DFT results

crystal; symmetry; case; method; theoretical largest E_g near the Fermi energy [eV]; theoretical energy separation between the highest filled and lowest empty states [eV]
Sc5In3N8; Fmm2, #42; neutral In antisite on the Sc site (InSc) (site 2 of 4), 48-atom cell; HSE; 2.603; 2.603